Calculated properties

MS1 gives tetragonal SiS2 (I-42d) (at 6 GPa) an electron effective mass m* of 0.43 m_0.